DFT results

orthorhombic Cu₂SiSeS₂ (Imm2), p-type carriers
functional: HSE06 with spin–orbit coupling
Seebeck coefficient α for a doping density of 1e+18/cm³ at 600 K: 630 μV/K
Seebeck coefficient α for a doping density of 1e+19/cm³ at 600 K: 432 μV/K
Seebeck coefficient α for a doping density of 1e+20/cm³ at 600 K: 234 μV/K
Seebeck coefficient α for a doping density of 1e+21/cm³ at 600 K: 65 μV/K

hexagonal SrNiO₃ (P6₃mc)
functional: r2SCAN+U
heat of formation: -1.85 eV per atom

CrZrO4 (P2/c), at 600 K
functional: r2SCAN+U
ω at 50% κph accumulation: 100 cm-1
ω at 90% κph accumulation: 371 cm-1

orthorhombic BaHfS₃ (Pnma), electron carriers
functional: r2SCAN with spin–orbit coupling
(PF/τ)_max (300 K, abs(S) ≥ 100 μV/K): 16 ×10¹⁰ W/(m K² s)

orthorhombic In₅P₃S₃ (Pmm2)
functional: r2SCAN and r2SCAN+rVV10
remark: signs depend on the cell's orientation
r51^ion: -1.82 pm/V
r13^ion: 0.23 pm/V
r23^ion: -0.31 pm/V
r42^ion: -0.32 pm/V
r33^ion: 0.08 pm/V

orthorhombic Ba₂TaMoN₅ (Cmc2₁), T/K = 600
functional: r²SCAN
κ-weighted median phonon group velocity for transport along the least conductive direction: 1.9 km/s
median relaxation time τ of the heat carriers in the most thermally resistive direction: 7.5 ps

half-Heusler ScAuSn, p-type carriers
functional: HSE06 with spin–orbit coupling
peak τ-scaled power factor σS²/τ at 300 K: 6.4 ×10¹⁰ W/(m K² s)
peak τ-scaled power factor σS²/τ at 600 K: 17 ×10¹⁰ W/(m K² s)
peak τ-scaled power factor σS²/τ at 900 K: 30 ×10¹⁰ W/(m K² s)

monoclinic ordered Mg₀.₅Zn₀.₅S (Cm)
functional: r²SCAN
remark: signs depend on the cell's orientation
r21^ion: -0.05 pm/V
r13^ion: 0.00 pm/V
r62^ion: -0.03 pm/V
r51^ion: -0.21 pm/V
r11^ion: -0.16 pm/V
r33^ion: 0.00 pm/V

monoclinic CaFeF₅ (P2₁/c)
functional: r2SCAN+U
square root of the per-axis mean-square displacement (MSD) of Ca at 0 K: 0.048 Å
square root of the per-axis mean-square displacement (MSD) of Fe at 0 K: 0.040 Å
square root of the per-axis mean-square displacement (MSD) of F at 0 K: 0.070 Å

A15 Mo₃Ge
functional: r²SCAN
square root of the per-axis mean-square displacement (MSD) of Mo at 298 K: 0.053 Å
square root of the per-axis mean-square displacement (MSD) of Ge at 298 K: 0.061 Å

SrTiGe2O7 (C2), holes
functional: r2SCAN with spin–orbit coupling
peak τ-scaled power factor σS²/τ at 300 K: 9.7 ×10¹⁰ W/(m K² s)
peak τ-scaled power factor σS²/τ at 600 K: 16 ×10¹⁰ W/(m K² s)
peak τ-scaled power factor σS²/τ at 900 K: 17 ×10¹⁰ W/(m K² s)

tysonite LaF₃ (P-3c1), p-type carriers
functional: r2SCAN with spin–orbit coupling
peak τ-scaled power factor σS²/τ at 300 K: 10 ×10¹⁰ W/(m K² s)
peak τ-scaled power factor σS²/τ at 600 K: 20 ×10¹⁰ W/(m K² s)
peak τ-scaled power factor σS²/τ at 900 K: 20 ×10¹⁰ W/(m K² s)

half-Heusler HfRuSb
functional: r²SCAN
superconducting gap Δ: 0.62 meV
superconducting gap spread: 17 %
superconducting London penetration depth: 62 nm
coherence length: 71 nm
renormalized Sommerfeld coefficient γ0(1 + λep): 13 mJ/(K² mol of formula units)
total DOS at the Fermi level (both spins): 1.06 per eV per atom

orthorhombic Mg₂ZnSb₂ (Ibam)
functional: r²SCAN
RMS atomic displacement (Mg, a axis, 298 K): 0.141 Å
√⟨u_b²⟩ of Mg at 298 K: 0.143 Å
r.m.s. amplitude of thermal vibration of Mg along the c-axis at T = 298 K: 0.148 Å
RMS atomic displacement (Zn, a axis, 298 K): 0.126 Å
√⟨u_b²⟩ of Zn at 298 K: 0.147 Å
r.m.s. amplitude of thermal vibration of Zn along the c-axis at T = 298 K: 0.152 Å

tetragonal BaSnN₂ (I-42d)
functional: r²SCAN
ε(0): 18.0

triclinic Cu₃(AsO₄)₂ (P-1), T/K = 300
functional: r²SCAN
third-order force as a percentage of the second-order force for classical thermal displacements: 17
percentage of the inverse lifetime of heat-carrying phonons due to four-phonon collisions: 13
off-diagonal contribution to lattice thermal conductivity in percent: 4

alpha-CuAlCl₄
functional: r²SCAN
maximum phonon frequency: 511 cm-1
⟨ωph⟩: 195 cm-1
Debye temperature from the first moment of the phonon density of states: 374 K
maximum phonon gap: 120 cm-1
E_ZPE: 36.3 meV per atom
constant-volume specific heat capacity at 298 K: 0.581 J g⁻¹ K⁻¹

Zn3MnS4 (P3m1)
functional: r2SCAN and HSE06
elastic tensor component C11: 113 GPa
elastic tensor component C12: 54.2 GPa
elastic tensor component C13: 46.6 GPa
elastic tensor component C33: 139 GPa
elastic tensor component C44: 24.1 GPa
elastic tensor component C14: -0.3 GPa

rhombohedral Ta₃Sb(PO₄)₆ (R3)
functional: r²SCAN
remark: signs depend on the cell's orientation
nonlinear optical coefficient d33: 1.75 pm/V
nonlinear optical coefficient d22: -1.64 pm/V
nonlinear optical coefficient d31: -0.94 pm/V
nonlinear optical coefficient d11: -0.48 pm/V

tetragonal Tl₆SBr₄ (P4/mnc)
functional: r2SCAN+rVV10 and r2SCAN
mean polar LO phonon energy: 17 meV

chalcopyrite AgInTe₂, electron carriers
functional: HSE06 with spin–orbit coupling
peak τ-scaled power factor σS²/τ at 300 K: 1.1 ×10¹⁰ W/(m K² s)
peak τ-scaled power factor σS²/τ at 600 K: 2.9 ×10¹⁰ W/(m K² s)
peak τ-scaled power factor σS²/τ at 900 K: 7.0 ×10¹⁰ W/(m K² s)

Cs2PdAs2 (Cmcm), electrons
functional: r2SCAN with spin–orbit coupling
remark: The undoped crystal's own electrons and holes change the coefficient by 10 μV/K or more up to 10¹⁹ per cm³ at 900 K, and the second set's often at heavier doping and lower temperature too. Those values hang on the gap, and on giving electrons and holes the same relaxation time. r2SCAN usually makes a gap too narrow. HSE06 gives these bands a gap of 1.40 eV
Seebeck coefficient α for a doping density of 1e+18/cm³ at 600 K: -685 μV/K
Seebeck coefficient α for a doping density of 1e+19/cm³ at 600 K: -488 μV/K
Seebeck coefficient α for a doping density of 1e+20/cm³ at 600 K: -292 μV/K
Seebeck coefficient α for a doping density of 1e+21/cm³ at 600 K: -111 μV/K

monoclinic BaSc₂F₈ (C2)
functional: r²SCAN
longitudinal piezoelectric e constant maximised over direction: 0.63 C m⁻²
longitudinal d_max: 10.3 pC/N
maximum shear piezoelectric charge constant: 22.2 pC/N
magnitude of the piezoelectric charge constant under hydrostatic pressure: 5.8 pC/N
highest longitudinal piezoelectric coefficient g: 113 mV m/N
max. thickness-mode k²: 5.8 %

monoclinic CaZnAs (C2/m), p-type carriers
functional: HSE06 with spin–orbit coupling
Seebeck coefficient α for a doping density of 1e+18/cm³ at 900 K: 290 μV/K
Seebeck coefficient α for a doping density of 1e+19/cm³ at 900 K: 406 μV/K
Seebeck coefficient α for a doping density of 1e+20/cm³ at 900 K: 224 μV/K
Seebeck coefficient α for a doping density of 1e+21/cm³ at 900 K: 77 μV/K